DFT results

According to r²SCAN, a single oxygen vacancy flanked by 2 N that substitute for 2 O, near the interface of amorphous SiO2 on amorphous InGaZnO4 (distance from interface 1 into the amorphous InGaZnO4: 1.3 Å) (remark: one site in one model; a lower structure may be missing; includes a wider rearrangement of the stack; an unsure charge correction; not checked against measurements) has a defect passivation energy versus isolated N2 and O2 molecules, negative if exothermic, E_F at mid-gap of amorphous InGaZnO4 of 9.06 eV.